Simulation summary

* stannite Cu2CdGeSe4 (I-42m), rhodium dopant on a cadmium site, on 1 of 5 sublattice sites: AM05 (remark: doubtful: it includes the strain energy of another functional's geometry) substitution energy 1.70 eV
* ordered Mg0.5Cd0.5S(1 0 0) surface (Pna2_1), t_film = 3.5 Å: PET-OMat-S (machine-learned potential) surface energy 0.32 J/m²
* Al1 Ga1 S4 Sr1 (P4/nbm): PET-OMat-S (machine-learned potential) lowest optical phonon at the zone centre (negative if imaginary) 55.22 cm⁻¹
* InGa2N2As (Imm2), (010) surface, 5.4 Å film: r²SCAN+rVV10 density of states within about 0.2 eV of the Fermi level 0.192 states/eV per atom
* K3 Nb2 O9 Ta1 (Pm), neutral missing niobium atom (site 1 of 2), 30-atom simulation cell: r²SCAN (remark: doubtful: the moment doesn't fit the electron count, so bands are partly filled on this k-mesh) calculated widest gap near the Fermi level 1.387 eV, calculated gap between filled and empty levels 0.000 eV
* Au5 Pd3 (Cmmm): PBEsol density of states within about 0.4 eV of the Fermi level 0.586 states/eV per atom
* BaSrCoWO6 (F-43m), neutral O interstitial, 40-atom cell: PBEsol+DMFT (remark: not the ground state) largest lasting moment of a d shell in the paramagnet 2.847 μB, largest instantaneous moment of a d shell 2.882 μB
* stishovite (SiO2), cadmium dopant on a silicon site, on 1 of 16 sublattice sites: LDA (remark: doubtful: it includes the strain energy of another functional's geometry) substitution energy 10.90 eV
* O8 W2 Zr1 (Pmn2_1), selenium dopant on an oxygen site (site 4 of 6), on 1 of 32 sublattice sites: r²SCAN+rVV10 (remark: doubtful: it includes the strain energy of another functional's geometry) substitution energy 2.90 eV
* Ag1 Cs2 Cu1 O2 (Fmmm): MACE-MPA-0 (machine-learned potential) volume 26.9 Å³ per atom
* As3 Ge1 Rh6 Sr1 (P-6m2), neutral strontium self-interstitial, 33-site supercell, all Δμ = 0 relative to the elemental phases: SG4 (remark: doubtful: it includes the strain energy of another functional's geometry) formation energy 6.33 eV
* Ge4 Si1 Sn1 (Cm): HSE06 calculated smallest direct gap 0.740 eV
* Br6 Li3 Lu1 (C2), neutral oxygen at an interstitial site, 50-atom simulation cell: r²SCAN calculated widest gap near the Fermi level 3.238 eV, calculated gap between filled and empty levels 3.238 eV
* ordered Mg0.25Zn0.75Se0.75Te0.25(11-20) surface (R3m), t_film = 6.2 Å: r²SCAN surface energy 0.42 J/m²
* Al1 Pt9 Sn2 (P4/mmm), neutral missing platinum atom (site 3 of 4), 24-site supercell, all Δμ = 0 relative to the elemental phases: rev-vdW-DF2 (remark: doubtful: it includes the strain energy of another functional's geometry) formation energy 0.85 eV
* La2MnAuN (P4/mmm): HSE06 largest spin moment on one atom 3.687 μB